Calculated properties

At the r2SCAN on r2SCAN+rVV10 geometries level, a Cl atom (bonded to Al of the surface) of reacted HCl (split into Cl (on Al) and H (on O)) on a-Al2O3 (7.2 OH/nm²) (surface concentration Γ = 0.90 nm⁻²) (remark: one small patch, and a learned potential made the glass; the surface is metastable, as it has a lower form; other products may be lower) shows a ground-state Bader charge of Cl of -0.84 e, a final-state Bader charge of Cl, including the core-hole charge of 0.02 e and an increase in the adsorbate's Bader electron population with the core hole (an overestimate of the charge transfer) of 0.14.
According to r2SCAN on r2SCAN+rVV10 geometries, an O atom (bonded to Al and 2 Ru of the surface) of reacted RuO4 (split into O2Ru (on Al and Ru) and 2 × O (on Al and Ru)) on bare RuAl (110) substrate (surface concentration Γ = 1.00 nm⁻²) (remark: other products may be lower) has a ground-state Bader charge of O of -1.16 e, a final-state Bader charge of O, including the core-hole charge of -0.80 e and an increase in the adsorbate's Bader electron population with the core hole (an overestimate of the charge transfer) of 0.65.
At the ωB97M-V//r2SCAN+rVV10 level, SiF2 adsorbed on the α-cristobalite SiO2 (101) surface with 2.4 OSiMe3 nm⁻² and 2.4 OH nm⁻² (coverage 0.61 per nm², reacted: SiCH3F2 (with CH3 from the surface, on Si)) (remark: not checked against measurements; one of several forms of this termination; other products may be lower) shows an energy of reactive adsorption from the gas phase, negative for exothermic adsorption of -1.48 eV.
According to r²SCAN, an O atom (bonded to 3 In and 1 Zn; 2.97 Å from the defect) at interstitial H (charge -1; as H on metal; nearest metals In at 2.0 Å, In at 2.0 Å, In at 2.5 Å, In at 3.0 Å and Zn at 3.1 Å) in amorphous indium gallium zinc oxide with an atomic ratio of In:Ga:Zn = 10:1:1 (remark: such values missed their lab check; a learned potential made the glass; usually not the lowest form at this charge) has a ¹⁷O quadrupolar coupling constant C_Q of 2.69 MHz and an asymmetry η_Q of the quadrupole coupling tensor of 0.62.
According to HSE06 ΔSCF on r2SCAN geometries, an In atom (neighbours O at 2.06, 2.07, 2.28, 2.29 and 2.40 Å; nearest metal Ga at 3.21 Å; 1.85 Å from the defect) at an O vacancy (charge +2; the missing O was bonded to 1 In, 1 Ga and 1 Zn; nearest metals In at 1.9 Å, Zn at 2.0 Å, Ga at 2.5 Å, Ga at 3.1 Å and Ga at 3.3 Å) in non-crystalline InGaZnO4 formed by cooling at 270 kelvin per picosecond (remark: not checked against measurements; a learned potential made the glass; without the cell's charged background, about 0.2 eV higher per unit of positive charge) has a XPS chemical shift ΔE_b of the In 3d level relative to its mean in the defect-free film of 0.39 eV.
At the RPBE//rev-vdW-DF2 level, the decomposition of surface-bound HCN to surface-bound CN and hydrogen adatom on Co(0001) (remark: not checked against measurements) shows a reaction energy at infinite separation of the adsorbed species of 0.04 eV.
At the rev-vdW-DF2 level, Ti(CH2)(CH3)Cp2 adsorbed on Si-terminated TiSi(210) (axes b < c < a) (remark: this method missed its lab check) shows a formation energy (reference species: Ti(s), CH4(g), H2(g)) of 10.16 eV.
According to r2SCAN+rVV10//rev-vdW-DF2, CH2CHCH2 on Co/Si-terminated CoSi(100) with 15.4 preadsorbed Si atoms per nm² (periodic surface cell of 1.17 square nanometres) (remark: the same calculation in rev-vdW-DF2 missed its lab check on clean surfaces; the surface itself rearranges; the layer rearranges into a higher form than its reference, and a lower one may exist; the slab's lower magnetic state isn't used) has an energy of formation from CH4(g) and H2(g) of 1.62 eV and a coverage-induced change in adsorption energy from the clean surface (positive if weaker) of -0.40 eV.
At the r²SCAN level, non-polar orthorhombic (Pbcn) HfO2 with Al on 12.5% of the cation sites and compensating vacancies on 3.12% of the O sites, with the dopants filling adjacent cation planes in turn, normal to the polar phase's c axis (relaxed lattice, Hf28Al4O62 simulation cell) (remark: not checked against measurements) shows a relative energy with respect to the ferroelectric Pca2_1 phase of 11.3 meV per formula unit.
At the scalar-relativistic r2SCAN level, an isolated neutral C–Ar atom pair (most stable electronic state found, E = 0 for the dissociated atoms) (remark: not checked against measurements) shows an interaction energy at a separation of 1.4 Å of 3.896 eV, an interaction energy at a separation of 1.5 Å of 2.525 eV, an interaction energy at a separation of 1.6 Å of 1.645 eV, an interaction energy at a separation of 1.8 Å of 0.661 eV, an interaction energy at a separation of 2 Å of 0.208 eV and an interaction energy at a separation of 2.2 Å of 0.018 eV.
At the r²SCAN level, a native O interstitial in MgO (magnesium oxide) (charge-state-specific ground-state geometry) (remark: not checked against measurements) shows an E(+1/0) - E_VBM of 0.09 eV, a pressure coefficient of ε(+1/0) − E_V of 2 meV/GPa and a pressure coefficient of E_C − ε(+1/0) of 59 meV/GPa.
According to RPBE on rescaled rev-vdW-DF2 geometries, substitutional C at a lattice site 2.2 Å below the stepped Rh(211) surface (C moves off-site on relaxation) (remark: the same calculation in rev-vdW-DF2 missed its lab check on pure metals; metastable, as a structure with a displaced host atom lies lower) has a substitutional defect formation energy (μ_C from gaseous CH4 minus 2 H2, μ_Rh from bulk solid Rh) of 2.36 eV and an E_seg (vs. equivalent site 4.5 Å deep, negative when this site is preferred) of -1.20 eV.
According to ωB97M-V//ωB97X-D3(BJ), the splitting of a free SeO(OH) molecule into neutral Se(OH) and O fragments (remark: not checked against measurements) has a bond dissociation energy at 0 K of 4.04 eV.
According to r2SCAN+rVV10//rev-vdW-DF2, H2 on Ru(10-15) (remark: the same calculation in rev-vdW-DF2 missed its lab check on binding energies) has an adsorption Gibbs free energy ΔG_ads(T, p) at T = 200 °C and p = 10 Pa, harmonic approximation of 0.14 eV, an adsorption Gibbs free energy ΔG_ads(T, p) at T = 300 °C and p = 10 Pa, harmonic approximation of 0.33 eV and an adsorption Gibbs free energy ΔG_ads(T, p) at T = 400 °C and p = 10 Pa, harmonic approximation of 0.51 eV.
At the r2SCAN+rVV10//rev-vdW-DF2 level, Ni3P (nickel phosphide) [I-4, tetragonal] (remark: not checked against measurements) shows an E_form (from solid Ni and black phosphorus) of -0.4 eV atom⁻¹.
According to GGA-PBEsol, InP [F-43m] (in hydrostatic tension) has a negative pressure −P at an average linear strain of 12% of 9.96 GPa, a negative pressure −P at an average linear strain of 14% of 10.1 GPa, a negative pressure −P at an average linear strain of 16% of 10.0 GPa and a negative pressure −P at an average linear strain of 18% of 9.79 GPa.
According to r2SCAN+rVV10, the reaction Cl* + SiMe3* → SiMe3Cl (ligand's removal by a reducing agent's fragment; following SiMe3Cl → SiMe3* + Cl*; the grafted Si is bonded to three Mo of the surface) on uncovered Mo(110) surface (1.12 nm² simulation cell) (remark: not checked against measurements) has an E_act of 2.38 eV, a ΔE‡_rev (adsorbed products) of 0.52 eV and an E_a,overall incl. desorption (largest energy increase from any state to a later one) of 2.65 eV.
According to PBEsol on HSE06 geometries, Cr on Si's site in diamond cubic Si [Fd-3m] (charge -1, spin 3/2, about C3v symmetry) has a spin population summed over all Cr atoms of 2.81 electrons and a spin population summed over all Si atoms of 0.19 electrons.
At the r²SCAN level, a substitutional P impurity at the Si site in beta-Si3N4 [P63/m, hexagonal] (relaxed off-site P, interstitial–vacancy-like configuration, defect charge -1) shows an on-site force constant of P along the softest direction of 19.4 eV/Å², a middle eigenvalue of the on-site force-constant matrix of P of 22.3 eV/Å² and a P self-force constant along the stiffest principal axis of 32.3 eV/Å².
At the rev-vdW-DF2 level, Ni(Me-amd)2 adsorbed on Al/Ni-terminated NiAl(110) precovered with 21.9 Ni per nm² (1.64 nm² cell, Me-amd: N,N'-dimethylacetamidinate) (remark: the surface itself rearranges; the program warned about an electronic state) shows a Bader net charge Q_ads of -0.21 e, a change in surface work function after adsorption of -1.58 eV and an ω_max of the adsorbate (harmonic) of 3042 cm-1.
At the GGA-PBEsol level, the Σ5 (210)[001] symmetric tilt grain boundary in diamond-cubic Ge (remark: not checked against measurements) shows a work of separation (W_sep) of 1.88 J m⁻².
According to ωB97M-V//ωB97X-D3(BJ), the gas-phase dissociation n-C3F7OCH3⁻ (in loosely held pieces) → CF3CF2CF2OCH2 + H⁻ (parent molecule: heptafluoropropyl methyl ether) (remark: not checked against measurements) has a D(0 K) of 4.25 eV.
At the GGA-PBEsol level, a substitutional Cr impurity at the C site in 4H-SiC (4H, C(k) site, q = +1, 3 unpaired electrons, off-center Cr resembling an interstitial-vacancy pair) (remark: from a small supercell, whose images affect the defect strongly) shows a distance r(Cr–Si) to the 3rd nearest of the Si atoms adjacent to Cr or to its site before relaxation of 2.20 angstrom, a Cr–Si stretching force constant for the 3rd nearest Si among the neighbors of Cr and of its initial site of 12.3 eV/Å², a 4th shortest Cr···Si contact distance among Si atoms adjacent to Cr or to its initial position of 3.13 angstrom and a stretching constant k(Cr–Si) for the 4th nearest Si among atoms neighboring Cr or its starting site of -2.1 eV/Å².
At the B3LYP-D4/C-PCM level, the second transition state in the aqueous oxidation of the Si-Si bond of Si(SiH3)2(OH)-SiH3 (a cluster model of silicon) by H2O2 (1 further explicit water, etchant at 1 mol/L, multistep oxidation; at this point: Si-O forms, Si-Si breaks, O-O breaks and 2 H transfers) shows an interatomic distance r(Si-Si) for the bond to the departing group of 2.414 angstrom and a magnitude of the imaginary vibrational frequency of 312 cm-1.